{"compound": "the gas-phase silylation SiH2Cl2 + SiH2Cl2 → SiH2ClSiHCl2 + HCl", "method": "transition-state theory with Eckart tunneling on PBE0-D3(BJ)//ωB97X-D3(BJ)", "remark": "not checked against measurements", "log10 of the bimolecular rate constant in cm³/(molecule·s) at 100 °C (high-pressure limit)": -44.5, "log10 of the bimolecular rate constant in cm³/(molecule·s) at 200 °C (high-pressure limit)": -38.1, "log10 of the bimolecular rate constant in cm³/(molecule·s) at 300 °C (high-pressure limit)": -33.9, "log10 of the bimolecular rate constant in cm³/(molecule·s) at 400 °C (high-pressure limit)": -30.9}
{"compound": "gas-phase protolysis Si(CH3)3(N(CH3)2) + HI → SiI(CH3)2(N(CH3)2) + CH4", "method": "transition-state theory with Eckart tunneling on r2SCAN-D4//ωB97X-D3(BJ)", "remark": "the same calculation in ωB97M-V missed its lab check on rates", "log10 of the bimolecular rate constant in cm³/(molecule·s) at 100 °C (high-pressure limit)": -27.0, "log10 of the bimolecular rate constant in cm³/(molecule·s) at 200 °C (high-pressure limit)": -24.3, "log10 of the bimolecular rate constant in cm³/(molecule·s) at 300 °C (high-pressure limit)": -22.5, "log10 of the bimolecular rate constant in cm³/(molecule·s) at 400 °C (high-pressure limit)": -21.2}
{"compound": "gas-phase ligand-exchange reaction BBr3 + SiH2Cl2 → BBr2Cl + SiH2BrCl", "method": "transition-state theory with Eckart tunneling on ωB97M-V//ωB97X-D3(BJ)", "remark": "not checked against measurements", "log10 of the bimolecular rate constant in cm³/(molecule·s) at 100 °C (high-pressure limit)": -30.1, "log10 of the bimolecular rate constant in cm³/(molecule·s) at 200 °C (high-pressure limit)": -26.8, "log10 of the bimolecular rate constant in cm³/(molecule·s) at 300 °C (high-pressure limit)": -24.7, "log10 of the bimolecular rate constant in cm³/(molecule·s) at 400 °C (high-pressure limit)": -23.2}
{"compound": "gas-phase ligand-exchange reaction SiCl4 + SiH(CH3)3 → SiHCl3 + SiCl(CH3)3", "method": "transition-state theory with Eckart tunneling on r2SCAN-D4//ωB97X-D3(BJ)", "remark": "not checked against measurements", "log10 of the bimolecular rate constant in cm³/(molecule·s) at 100 °C (high-pressure limit)": -36.7, "log10 of the bimolecular rate constant in cm³/(molecule·s) at 200 °C (high-pressure limit)": -32.0, "log10 of the bimolecular rate constant in cm³/(molecule·s) at 300 °C (high-pressure limit)": -28.8, "log10 of the bimolecular rate constant in cm³/(molecule·s) at 400 °C (high-pressure limit)": -26.6}
{"compound": "gas-phase reaction WCl5 + cyclo[NHSiH2NHSiH2] → W(NHSiH2NHSiH2Cl)Cl4", "system": "second reactant: a molecular model of a silazane ring of two Si; surface modeled: silicon nitride", "method": "transition-state theory with Eckart tunneling on PBE0-D3(BJ)//ωB97X-D3(BJ)", "remark": "not checked against measurements; a structure keeps a stray imaginary mode; overstated, as the saddle lies below the reactants; strong spin-orbit coupling is left out", "log10 of the bimolecular rate constant in cm³/(molecule·s) at 100 °C (high-pressure limit)": -9.6, "log10 of the bimolecular rate constant in cm³/(molecule·s) at 200 °C (high-pressure limit)": -9.6, "log10 of the bimolecular rate constant in cm³/(molecule·s) at 300 °C (high-pressure limit)": -10.0, "log10 of the bimolecular rate constant in cm³/(molecule·s) at 400 °C (high-pressure limit)": -10.6}
{"compound": "gas-phase abstraction reaction of H atoms with MoO2Cl2 to give MoO2Cl and HCl", "method": "transition-state theory with Eckart tunneling on CCSD(T)//ωB97X-D3(BJ)", "remark": "not checked against measurements; a lower saddle may exist; its basis overbinds saddles with such heavy atoms, so the barrier is probably too low", "log10 of the bimolecular rate constant in cm³/(molecule·s) at 100 °C (high-pressure limit)": -12.8, "log10 of the bimolecular rate constant in cm³/(molecule·s) at 200 °C (high-pressure limit)": -12.3, "log10 of the bimolecular rate constant in cm³/(molecule·s) at 300 °C (high-pressure limit)": -12.0, "log10 of the bimolecular rate constant in cm³/(molecule·s) at 400 °C (high-pressure limit)": -11.7}
{"compound": "protonolysis reaction AlH(CH3)2(g) + CH3OH(g) → AlH(CH3O)(CH3)(g) + CH4(g)", "method": "transition-state theory with Eckart tunneling on CCSD(T)//ωB97X-D3(BJ)", "remark": "the same calculation in ωB97M-V missed its lab check on rates; overstated, as the saddle lies below the reactants", "log10 of the bimolecular rate constant in cm³/(molecule·s) at 100 °C (high-pressure limit)": -12.4, "log10 of the bimolecular rate constant in cm³/(molecule·s) at 200 °C (high-pressure limit)": -12.7, "log10 of the bimolecular rate constant in cm³/(molecule·s) at 300 °C (high-pressure limit)": -12.9, "log10 of the bimolecular rate constant in cm³/(molecule·s) at 400 °C (high-pressure limit)": -13.1}
{"compound": "gas-phase ligand exchange Ru(EtCp)(dmpd) + Al(CH3)3 → Ru(EtCp)(CH3) + Al(dmpd)(CH3)2", "system": "dmpd: 2,4-dimethylpentadienyl", "method": "transition-state theory with Eckart tunneling on PW6B95-D3(BJ)//ωB97X-D3(BJ)", "remark": "not checked against measurements; in ωB97M-V at 300 °C it's limited by the products' separation, so only an upper bound", "log10 of the bimolecular rate constant in cm³/(molecule·s) at 100 °C (high-pressure limit)": -44.0, "log10 of the bimolecular rate constant in cm³/(molecule·s) at 200 °C (high-pressure limit)": -36.1, "log10 of the bimolecular rate constant in cm³/(molecule·s) at 300 °C (high-pressure limit)": -31.0, "log10 of the bimolecular rate constant in cm³/(molecule·s) at 400 °C (high-pressure limit)": -27.4}
{"compound": "gas-phase oxidative addition Ru(chd)(CO)2 + H2 → RuH2(chd)(CO)2", "system": "chd: 1,3-cyclohexadiene", "method": "transition-state theory with Eckart tunneling on PBE0-D3(BJ)//ωB97X-D3(BJ)", "remark": "the same calculation in ωB97M-V missed its lab check on rates; in ωB97M-V at 300 °C it's limited by collisions, so only an upper bound; a lower saddle may exist; overstated, as the saddle lies below the reactants; may be far slower at low pressure", "log10 of the bimolecular rate constant in cm³/(molecule·s) at 100 °C (high-pressure limit)": -8.8, "log10 of the bimolecular rate constant in cm³/(molecule·s) at 200 °C (high-pressure limit)": -8.8, "log10 of the bimolecular rate constant in cm³/(molecule·s) at 300 °C (high-pressure limit)": -9.0, "log10 of the bimolecular rate constant in cm³/(molecule·s) at 400 °C (high-pressure limit)": -9.3}
{"compound": "gas-phase ligand-exchange reaction Al(C2H5)3 + Si2H6 → AlH(C2H5)2 + CH3CH2SiH2SiH3", "method": "transition-state theory with Eckart tunneling on PW6B95-D3(BJ)//ωB97X-D3(BJ)", "remark": "not checked against measurements", "log10 of the bimolecular rate constant in cm³/(molecule·s) at 100 °C (high-pressure limit)": -25.6, "log10 of the bimolecular rate constant in cm³/(molecule·s) at 200 °C (high-pressure limit)": -23.4, "log10 of the bimolecular rate constant in cm³/(molecule·s) at 300 °C (high-pressure limit)": -21.9, "log10 of the bimolecular rate constant in cm³/(molecule·s) at 400 °C (high-pressure limit)": -20.9}
{"compound": "the gas-phase abstraction Ni(dmap)2 + H → Ni(CH3N(CH2)CH2CH(CH3)O)(dmap) + H2", "system": "dmap: 1-dimethylamino-2-propoxide", "method": "transition-state theory with Eckart tunneling on PBE0-D3(BJ)//ωB97X-D3(BJ)", "remark": "not checked against measurements; spin-contaminated", "log10 of the bimolecular rate constant in cm³/(molecule·s) at 100 °C (high-pressure limit)": -12.8, "log10 of the bimolecular rate constant in cm³/(molecule·s) at 200 °C (high-pressure limit)": -12.3, "log10 of the bimolecular rate constant in cm³/(molecule·s) at 300 °C (high-pressure limit)": -12.0, "log10 of the bimolecular rate constant in cm³/(molecule·s) at 400 °C (high-pressure limit)": -11.7}
{"compound": "gas-phase reaction MoCl5 + Si(CH3)(OSiH3)3 → Mo(CH3)Cl4 + SiCl(OSiH3)3", "system": "second reactant: a molecular model of a methyl; surface modeled: a low-k organosilicate", "method": "transition-state theory with Eckart tunneling on PBE0-D3(BJ)//ωB97X-D3(BJ)", "remark": "not checked against measurements", "log10 of the bimolecular rate constant in cm³/(molecule·s) at 100 °C (high-pressure limit)": -37.0, "log10 of the bimolecular rate constant in cm³/(molecule·s) at 200 °C (high-pressure limit)": -32.8, "log10 of the bimolecular rate constant in cm³/(molecule·s) at 300 °C (high-pressure limit)": -30.0, "log10 of the bimolecular rate constant in cm³/(molecule·s) at 400 °C (high-pressure limit)": -28.0}
{"compound": "gas-phase reaction Hf(CH3O)3Cp + Si(NH2)4 → Hf(CH3O)2(NH2)Cp + Si(NH2)3(OCH3)", "system": "second reactant: a molecular model of an amino group; surface modeled: silicon nitride", "method": "transition-state theory with Eckart tunneling on PBE0-D3(BJ)//ωB97X-D3(BJ)", "remark": "not checked against measurements; another of the model's groups binds in the highest saddle, which may lie too low; overstated, as the saddle lies below the reactants", "log10 of the bimolecular rate constant in cm³/(molecule·s) at 100 °C (high-pressure limit)": -17.6, "log10 of the bimolecular rate constant in cm³/(molecule·s) at 200 °C (high-pressure limit)": -17.5, "log10 of the bimolecular rate constant in cm³/(molecule·s) at 300 °C (high-pressure limit)": -17.3, "log10 of the bimolecular rate constant in cm³/(molecule·s) at 400 °C (high-pressure limit)": -17.2}
{"compound": "the gas-phase protolysis Rh(MeCp)(chd) + HCl → Rh(chd)Cl + MeCpH", "system": "MeCpH: 1-methylcyclopentadiene, chd: 1,3-cyclohexadiene", "method": "transition-state theory with Eckart tunneling on ωB97M-V//ωB97X-D3(BJ)", "remark": "this method missed its lab check on rates", "log10 of the bimolecular rate constant in cm³/(molecule·s) at 100 °C (high-pressure limit)": -26.6, "log10 of the bimolecular rate constant in cm³/(molecule·s) at 200 °C (high-pressure limit)": -23.9, "log10 of the bimolecular rate constant in cm³/(molecule·s) at 300 °C (high-pressure limit)": -22.1, "log10 of the bimolecular rate constant in cm³/(molecule·s) at 400 °C (high-pressure limit)": -20.8}
{"compound": "gas-phase reaction Si(CH3)3(N(CH3)2) + cyclo[OSiH2OSiH2OSiH2OSiH2] → Si(CH3)3(OSiH2OSiH2OSiH2OSiH2N(CH3)2)", "system": "second reactant: a molecular model of a siloxane ring of four Si; surface modeled: silica", "method": "transition-state theory with Eckart tunneling on PW6B95-D3(BJ)//ωB97X-D3(BJ)", "remark": "not checked against measurements", "log10 of the bimolecular rate constant in cm³/(molecule·s) at 100 °C (high-pressure limit)": -30.7, "log10 of the bimolecular rate constant in cm³/(molecule·s) at 200 °C (high-pressure limit)": -27.9, "log10 of the bimolecular rate constant in cm³/(molecule·s) at 300 °C (high-pressure limit)": -26.1, "log10 of the bimolecular rate constant in cm³/(molecule·s) at 400 °C (high-pressure limit)": -24.8}
{"compound": "the gas-phase reaction NH3 + Si(OH)3(Si(OH)3) → SiH(OH)3 + Si(OH)3(NH2)", "system": "second reactant: a molecular model of an oxygen vacancy, which is an Si-Si bond; surface modeled: silica", "method": "transition-state theory with Eckart tunneling on ωB97M-V//ωB97X-D3(BJ)", "remark": "not checked against measurements; another of the model's groups binds in the highest saddle, which may lie too low; one step's saddle wasn't found in DFT", "log10 of the bimolecular rate constant in cm³/(molecule·s) at 100 °C (high-pressure limit)": -25.6, "log10 of the bimolecular rate constant in cm³/(molecule·s) at 200 °C (high-pressure limit)": -23.2, "log10 of the bimolecular rate constant in cm³/(molecule·s) at 300 °C (high-pressure limit)": -21.6, "log10 of the bimolecular rate constant in cm³/(molecule·s) at 400 °C (high-pressure limit)": -20.5}
{"compound": "gas-phase reaction Si(OCH3)3(CH2CH2CH3) + Si(NH2)4 → Si(NH2)3(NHSi(OCH3)2(CH2CH2CH3)) + CH3OH", "system": "second reactant: a molecular model of an amino group; surface modeled: silicon nitride", "method": "transition-state theory with Eckart tunneling on ωB97M-V//ωB97X-D3(BJ)", "remark": "not checked against measurements", "log10 of the bimolecular rate constant in cm³/(molecule·s) at 100 °C (high-pressure limit)": -31.6, "log10 of the bimolecular rate constant in cm³/(molecule·s) at 200 °C (high-pressure limit)": -28.5, "log10 of the bimolecular rate constant in cm³/(molecule·s) at 300 °C (high-pressure limit)": -26.4, "log10 of the bimolecular rate constant in cm³/(molecule·s) at 400 °C (high-pressure limit)": -24.8}
{"compound": "gas-phase abstraction Ru(CH2CHCHCH2)(PhEt) + CH3 → Ru(cyclo[C(CH2CH2)CHCHCHCHCH])(CH2CHCHCH2) + CH4", "system": "PhEt: ethylbenzene", "method": "transition-state theory with Eckart tunneling on ωB97M-V//ωB97X-D3(BJ)", "remark": "not checked against measurements", "log10 of the bimolecular rate constant in cm³/(molecule·s) at 100 °C (high-pressure limit)": -20.6, "log10 of the bimolecular rate constant in cm³/(molecule·s) at 200 °C (high-pressure limit)": -19.4, "log10 of the bimolecular rate constant in cm³/(molecule·s) at 300 °C (high-pressure limit)": -18.4, "log10 of the bimolecular rate constant in cm³/(molecule·s) at 400 °C (high-pressure limit)": -17.7}
{"compound": "gas-phase reaction Ru(chd)(CO)2 + Si(CH3)(OSiH3)3 → Ru(Si(OSiH3)3)(CH3)(chd)(CO)2", "system": "second reactant: a molecular model of a methyl; surface modeled: a low-k organosilicate; chd: 1,3-cyclohexadiene", "method": "transition-state theory with Eckart tunneling on PBE0-D3(BJ)//ωB97X-D3(BJ)", "remark": "not checked against measurements", "log10 of the bimolecular rate constant in cm³/(molecule·s) at 100 °C (high-pressure limit)": -22.5, "log10 of the bimolecular rate constant in cm³/(molecule·s) at 200 °C (high-pressure limit)": -21.4, "log10 of the bimolecular rate constant in cm³/(molecule·s) at 300 °C (high-pressure limit)": -20.6, "log10 of the bimolecular rate constant in cm³/(molecule·s) at 400 °C (high-pressure limit)": -20.1}
{"compound": "the gas-phase silylation GeCl4 + SiH2Cl2 → GeCl3SiHCl2 + HCl", "method": "transition-state theory with Eckart tunneling on PW6B95-D3(BJ)//ωB97X-D3(BJ)", "remark": "not checked against measurements", "log10 of the bimolecular rate constant in cm³/(molecule·s) at 100 °C (high-pressure limit)": -47.3, "log10 of the bimolecular rate constant in cm³/(molecule·s) at 200 °C (high-pressure limit)": -40.3, "log10 of the bimolecular rate constant in cm³/(molecule·s) at 300 °C (high-pressure limit)": -35.7, "log10 of the bimolecular rate constant in cm³/(molecule·s) at 400 °C (high-pressure limit)": -32.4}
{"compound": "gas-phase reaction of MoCl4 with (CH3)3CNH2 to form Mo((CH3)3CNH)Cl3 by proton transfer and HCl elimination", "method": "transition-state theory with Eckart tunneling on PW6B95-D3(BJ)//ωB97X-D3(BJ)", "remark": "the same calculation in ωB97M-V missed its lab check on rates", "log10 of the bimolecular rate constant in cm³/(molecule·s) at 100 °C (high-pressure limit)": -19.7, "log10 of the bimolecular rate constant in cm³/(molecule·s) at 200 °C (high-pressure limit)": -18.7, "log10 of the bimolecular rate constant in cm³/(molecule·s) at 300 °C (high-pressure limit)": -17.9, "log10 of the bimolecular rate constant in cm³/(molecule·s) at 400 °C (high-pressure limit)": -17.4}
{"compound": "gas-phase reaction Al(CH3CH(CH3)O)(CH3)2 + Si(OCH3)(OSiH3)3 → Al(OSi(OSiH3)3)(CH3)2 + CH3CH(CH3)OCH3", "system": "second reactant: a molecular model of a methoxy group; surface modeled: silica", "method": "transition-state theory with Eckart tunneling on PBE0-D3(BJ)//ωB97X-D3(BJ)", "remark": "not checked against measurements", "log10 of the bimolecular rate constant in cm³/(molecule·s) at 100 °C (high-pressure limit)": -35.6, "log10 of the bimolecular rate constant in cm³/(molecule·s) at 200 °C (high-pressure limit)": -31.9, "log10 of the bimolecular rate constant in cm³/(molecule·s) at 300 °C (high-pressure limit)": -29.4, "log10 of the bimolecular rate constant in cm³/(molecule·s) at 400 °C (high-pressure limit)": -27.6}
{"compound": "silylation channel of the gas-phase TaF5 + SiH2Cl2 reaction leading to Ta(SiHCl2)F4 + HF", "method": "transition-state theory with Eckart tunneling on ωB97M-V//ωB97X-D3(BJ)", "remark": "not checked against measurements", "log10 of the bimolecular rate constant in cm³/(molecule·s) at 100 °C (high-pressure limit)": -39.5, "log10 of the bimolecular rate constant in cm³/(molecule·s) at 200 °C (high-pressure limit)": -34.2, "log10 of the bimolecular rate constant in cm³/(molecule·s) at 300 °C (high-pressure limit)": -30.7, "log10 of the bimolecular rate constant in cm³/(molecule·s) at 400 °C (high-pressure limit)": -28.2}
{"compound": "gas-phase reaction of TiBr4 with (CH3)3CNH2 to form Ti((CH3)3CNH)Br3 by proton transfer and HBr elimination", "method": "transition-state theory with Eckart tunneling on ωB97M-V//ωB97X-D3(BJ)", "remark": "this method missed its lab check on rates", "log10 of the bimolecular rate constant in cm³/(molecule·s) at 100 °C (high-pressure limit)": -21.9, "log10 of the bimolecular rate constant in cm³/(molecule·s) at 200 °C (high-pressure limit)": -20.4, "log10 of the bimolecular rate constant in cm³/(molecule·s) at 300 °C (high-pressure limit)": -19.5, "log10 of the bimolecular rate constant in cm³/(molecule·s) at 400 °C (high-pressure limit)": -18.7}
{"compound": "protonolysis reaction InF3(g) + HCOOH(g) → In(HCOO)F2(g) + HF(g)", "method": "transition-state theory with Eckart tunneling on PBE0-D3(BJ)//ωB97X-D3(BJ)", "remark": "the same calculation in ωB97M-V missed its lab check on rates; in ωB97M-V at 300 °C it's limited by collisions, so only an upper bound; overstated, as the saddle lies below the reactants", "log10 of the bimolecular rate constant in cm³/(molecule·s) at 100 °C (high-pressure limit)": -9.4, "log10 of the bimolecular rate constant in cm³/(molecule·s) at 200 °C (high-pressure limit)": -9.4, "log10 of the bimolecular rate constant in cm³/(molecule·s) at 300 °C (high-pressure limit)": -9.3, "log10 of the bimolecular rate constant in cm³/(molecule·s) at 400 °C (high-pressure limit)": -9.3}
{"compound": "gas-phase protolysis Ni(CH2CHCH2)Cp + CH3OH → Ni(CH3O)Cp + CH3CHCH2", "method": "transition-state theory with Eckart tunneling on r2SCAN-D4//ωB97X-D3(BJ)", "remark": "the same calculation in ωB97M-V missed its lab check on rates; needs a change of spin, so may be far slower", "log10 k_HPL (triplet pathway, T = 100 °C, k in cm³/molecule/s)": -23.2, "log10 k_HPL (triplet pathway, T = 200 °C, k in cm³/molecule/s)": -21.1, "log10 k_HPL (triplet pathway, T = 300 °C, k in cm³/molecule/s)": -19.7, "log10 k_HPL (triplet pathway, T = 400 °C, k in cm³/molecule/s)": -18.7}
{"compound": "gas-phase reaction MoOF4 + SiH3OH → MoO(OSiH3)F3 + HF", "system": "second reactant: a molecular model of a lone silanol, in its smallest model; surface modeled: silica", "method": "transition-state theory with Eckart tunneling on PBE0-D3(BJ)//ωB97X-D3(BJ)", "remark": "not checked against measurements", "log10 of the bimolecular rate constant in cm³/(molecule·s) at 100 °C (high-pressure limit)": -16.2, "log10 of the bimolecular rate constant in cm³/(molecule·s) at 200 °C (high-pressure limit)": -15.8, "log10 of the bimolecular rate constant in cm³/(molecule·s) at 300 °C (high-pressure limit)": -15.5, "log10 of the bimolecular rate constant in cm³/(molecule·s) at 400 °C (high-pressure limit)": -15.3}
{"compound": "gas-phase reaction Mo(cyclo[CH2CHCHCHCHCHCH])(CO)2 + Si(OH)(NH2)3 → MoH(cyclo[CH2CHCHCHCHCHCH])(OSi(NH2)3)(CO)2", "system": "second reactant: a molecular model of a silanol on nitride; surface modeled: silicon nitride", "method": "transition-state theory with Eckart tunneling on r2SCAN-D4//ωB97X-D3(BJ)", "remark": "not checked against measurements", "log10 of the bimolecular rate constant in cm³/(molecule·s) at 100 °C (high-pressure limit)": -14.7, "log10 of the bimolecular rate constant in cm³/(molecule·s) at 200 °C (high-pressure limit)": -15.1, "log10 of the bimolecular rate constant in cm³/(molecule·s) at 300 °C (high-pressure limit)": -15.3, "log10 of the bimolecular rate constant in cm³/(molecule·s) at 400 °C (high-pressure limit)": -15.5}
{"compound": "gas-phase protolysis Ir(EtCp)(chd) + HI → Ir(chd)I + EtCpH", "system": "EtCpH: 1-ethylcyclopentadiene, chd: 1,3-cyclohexadiene", "method": "transition-state theory with Eckart tunneling on PW6B95-D3(BJ)//ωB97X-D3(BJ)", "remark": "the same calculation in ωB97M-V missed its lab check on rates", "log10 of the bimolecular rate constant in cm³/(molecule·s) at 100 °C (high-pressure limit)": -24.5, "log10 of the bimolecular rate constant in cm³/(molecule·s) at 200 °C (high-pressure limit)": -22.3, "log10 of the bimolecular rate constant in cm³/(molecule·s) at 300 °C (high-pressure limit)": -20.9, "log10 of the bimolecular rate constant in cm³/(molecule·s) at 400 °C (high-pressure limit)": -19.9}
{"compound": "gas-phase ligand-exchange reaction VOCl3 + AlH3 → VH(O)Cl2 + AlH2Cl", "method": "transition-state theory with Eckart tunneling on CCSD(T)//ωB97X-D3(BJ)", "remark": "not checked against measurements; in ωB97M-V at 300 °C it's limited by collisions, so only an upper bound; overstated, as the saddle lies below the reactants; the pair may be trapped as a complex; its basis overbinds saddles with such heavy atoms, so the barrier is probably too low", "log10 of the bimolecular rate constant in cm³/(molecule·s) at 100 °C (high-pressure limit)": -9.4, "log10 of the bimolecular rate constant in cm³/(molecule·s) at 200 °C (high-pressure limit)": -9.5, "log10 of the bimolecular rate constant in cm³/(molecule·s) at 300 °C (high-pressure limit)": -9.9, "log10 of the bimolecular rate constant in cm³/(molecule·s) at 400 °C (high-pressure limit)": -10.3}
{"compound": "protonolysis reaction SnCl4(g) + N2H4(g) → Sn(NH2NH)Cl3(g) + HCl(g)", "method": "transition-state theory with Eckart tunneling on CCSD(T)//ωB97X-D3(BJ)", "remark": "the same calculation in ωB97M-V missed its lab check on rates; its basis overbinds saddles with such heavy atoms, so the barrier is probably too low", "log10 of the bimolecular rate constant in cm³/(molecule·s) at 100 °C (high-pressure limit)": -21.5, "log10 of the bimolecular rate constant in cm³/(molecule·s) at 200 °C (high-pressure limit)": -19.8, "log10 of the bimolecular rate constant in cm³/(molecule·s) at 300 °C (high-pressure limit)": -18.7, "log10 of the bimolecular rate constant in cm³/(molecule·s) at 400 °C (high-pressure limit)": -18.0}
{"compound": "gas-phase reaction HN(CH3)2 + cyclo[CH2SiH2CH2SiH2] → CH3N(CH3)SiH2CH2SiH2CH3", "system": "second reactant: a molecular model of a carbosilane ring of two Si; surface modeled: a low-k organosilicate", "method": "transition-state theory with Eckart tunneling on CCSD(T)//ωB97X-D3(BJ)", "remark": "not checked against measurements", "log10 of the bimolecular rate constant in cm³/(molecule·s) at 100 °C (high-pressure limit)": -28.6, "log10 of the bimolecular rate constant in cm³/(molecule·s) at 200 °C (high-pressure limit)": -25.6, "log10 of the bimolecular rate constant in cm³/(molecule·s) at 300 °C (high-pressure limit)": -23.7, "log10 of the bimolecular rate constant in cm³/(molecule·s) at 400 °C (high-pressure limit)": -22.3}